Computed values

r²SCAN with HSE06's opening predicts that amorphous SiO2/largely crystalline HfO2 with a mixed oxide layer of 75% Ta and 25% Pm (remark: a learned potential made the glass; 4f levels left out) has a calculated slab band gap of 4.762 eV.
r²SCAN with HSE06's opening gives amorphous SiO2/largely crystalline HfO2 with an oxide layer of 50% Nd and 50% P (remark: a learned potential made the glass; 4f levels left out) a calculated slab band gap of 4.977 eV.